{"formula": "interstitial Ge defect in the near-interface region of a HfO2/SiO2/Si0.75Ge0.25(001) stack with the Si0.75Ge0.25 strained to match Si", "case": "0.3 Å into the Si0.75Ge0.25 from interface 4, the lower (001) face of Si0.75Ge0.25 against SiO2, bonded to 3 Ge + 2 Si at charge +2, bonded to 1 Ge + 1 H + 1 Si at charge -1", "xc": "HSE06", "remark": "one site in one model; one charge is only metastable; the defect moves or rebonds away from this site; this method missed its lab check; includes rebonding", "ε_vert(-1→0) − E_VBM(Si0.75Ge0.25) [eV]": 1.00, "reorganization energy in the final charge state, q = -1 → 0 [eV]": 0.45, "ΔQ between the relaxed geometries of charge states 0 and -1 [amu^½ Å]": 10.4}
{"formula": "Zn on Si's site near the interface of pseudomorphic Si0.75Ge0.25 on Si(001)", "case": "d = 2.0 Å into Si from interface 1, 4 bonded Si neighbours", "xc": "HSE06", "remark": "one site in one model; one charge is only metastable; a charge may be bound only by the small cell; this method missed its lab check", "ε_vert(+1→0) − E_VBM(Si0.75Ge0.25) [eV]": -0.14, "reorganization energy in the final charge state, q = +1 → 0 [eV]": 0.07, "ΔQ between the relaxed geometries of charge states +1 and 0 [amu^½ Å]": 2.0}